First-principles data

a-SiO2 surface at a coverage of 4.1 OH/nm², band of the rock of CH3 bonded to Si (the 2nd highest in wavenumber of 3 such; one mode per cell) at the reacting site after the step O-H* + SiMe3Cl → O-SiMe2Cl* + CH4, 1.5 nm² surface cell
functional: rev-vdW-DF2
remark: such values missed their lab check in r2SCAN+rVV10; one small patch, and a learned potential made the glass; the product may have lower forms
harmonic wavenumber: 734 cm-1

monoclinic hafnium(IV) oxide, tin–nitrogen defect pair (Sn_Hf–N_i), charge +3, C1 symmetry, local vibrational mode: the highest of 2
functional: r²SCAN
remark: its lab check passed, but had no case like this; the structure may be metastable in r2SCAN
harmonic wavenumber: 1036 cm-1
harmonic wavenumber (96-site cell, one k-point): 1038 cm-1
harmonic wavenumber (¹⁵N in place of ¹⁴N at the defect's N): 1011 cm-1

diamond cubic elemental silicon (space group Fd-3m, No. 227), carbon–hydrogen defect pair (C_i–H_i), charge +1, Cs symmetry, local vibrational mode: the 2nd highest of 7, a bend or wag of H across its bond to C
functional: PBEsol at r²SCAN's lattice
harmonic wavenumber (64-site cell, one k-point): 1013 cm-1

clean GaN(0001)-2×2 with Ga adatoms, band of the symmetric stretch of H bonded to two Ga (mixed with the antisymmetric stretch of H bonded to two Ga; one mode per cell) at the reacting site after the step H2O(g) → OH* + H* (at an adatom and the nearest rest atom (bare Ga and bare Ga)), 1.0 nm² surface cell
functional: r²SCAN+rVV10
remark: the product may have lower forms
harmonic wavenumber: 1053 cm-1
harmonic wavenumber with D in place of H: 745 cm-1

hydroxylated bixbyite Y2O3(111), with 3.1 bridging OH per nm², band of the O-H stretch of OH bonded to three Y (6 modes per cell), 1.9 nm² cell
functional: GGA-PBEsol
remark: such values missed their lab check in r2SCAN+rVV10
harmonic wavenumber (intensity-weighted mean): 3721 cm-1

a-Al2O3 surface at a coverage of 7.2 OH/nm², band of the Al-O stretch of OH bonded to Al (mixed with the motion of the slab's own bonds; one mode per cell) at the reacting site before the step O-H* + SiMe3(NMe2) → O-SiMe3* + HNMe2, 1.1 nm² surface cell
functional: GGA-PBEsol
remark: such values missed their lab check in r2SCAN+rVV10; one small patch, and a learned potential made the glass
harmonic wavenumber: 798 cm-1

2H-aluminium nitride, scandium–hydrogen defect pair (Sc_Al–H_i), charge +1, Cs symmetry, local vibrational mode: the 2nd highest of 3, a bend or wag of H across its bond to N
functional: HSE06 at r²SCAN's lattice
harmonic wavenumber: 1000 cm-1

4H-carborundum, nitrogen–oxygen defect pair (N_C–O_i), 4H polytype, charge +1, Cs symmetry, local vibrational mode: the highest of 2, an asymmetric C-O-Si stretch
functional: r²SCAN
harmonic wavenumber: 1258 cm-1
harmonic wavenumber (¹⁸O in place of ¹⁶O at the defect's O): 1210 cm-1
harmonic wavenumber (¹³C in place of ¹²C at a C 1.42 Å from the defect's O): 1247 cm-1

Si2N2O (space group Cmc21), F on O's site next to N on O's site, charge 0, Cs symmetry, local vibrational mode: the 2nd highest of 2, in a phonon gap
functional: PBEsol at r²SCAN's lattice
remark: its lab check passed, but had no case like this; may lie within the host's longitudinal optical band
harmonic wavenumber: 790 cm-1

β-Si3N4(0001) functionalized with NH2 at 6.0/nm² and NH at 6.0/nm², band of the rock of NH2 bonded to Si (one mode per cell) at the reacting site before the step N-H* + SiH3(NiPr2) → N-SiH3* + HNiPr2, 1.5 nm² surface cell
functional: r²SCAN+rVV10
remark: such values missed their lab check in r2SCAN+rVV10; less sure, as it couples to atoms that were held
harmonic wavenumber: 853 cm-1
harmonic wavenumber with D in place of H: 646 cm-1